Formula & Case & Method & Remark & Result \\
\hline
β-Si3N4(0001) with 6.0 NH2 and 6.0 NH per nm² & band of the rock of NH2 bonded to Si (mixed with the twist of NH2 bonded to Hf and Si; the higher in wavenumber of 2 such; one mode per cell) at the reacting site after the step N-H* + N-Hf(NH2)3* → (N)2Hf(NH2)2* + NH3 (earlier: HfCl4 binds at N-H and loses Cl as HCl, then NH3 replaces the grafted group's Cl with NH2, releasing HCl (three times)), 1.5 nm² cell & r2SCAN+rVV10 & not checked against measurements; the product may have lower forms & IR intensity per cell from the dynamic dipole normal to the surface 0.5 km/mol \\
α-cristobalite SiO2(101) with a single-silanol density of 4.9 nm⁻² & band of the symmetric Hf-N stretch of N bonded to two C and Hf (mixed with the rock of CH3 bonded to N; symmetric N-C stretch of CH3 bonded to N; one mode per cell) at the reacting site after the step La-O-H* + Hf(NMe2)4 → La-O-Hf(NMe2)3* + HNMe2 (earlier: LaCp3 binds at O-H and loses Cp as CpH, then H2O replaces the grafted group's Cp with OH, releasing CpH (twice)), computational cell 1.6 nm² in area & PBEsol & not checked against measurements; another conformer than in r2SCAN+rVV10; other bonds also changed, which the equation doesn't show; the product may have lower forms; rough, from few k-points & per-cell infrared absorption intensity summed over x and y in the surface plane 18 km/mol \\